Calculated properties

Calculations on diffusion of Pd along the fcc Rh Σ5 (210)[001] symmetric tilt GB with PBEsol (remark: the same calculation in r2SCAN missed its lab check) yield a Q along [001] (formation + migration) of 2.56 eV, a Q along [1-20] (formation + migration) of 2.83 eV, a minimum activation energy over directions, referenced to bulk diffusion of -1.38 eV and a ΔQ + E_seg for the direction of lowest activation energy, with ΔQ = Q_gb − Q_bulk of -1.78 eV.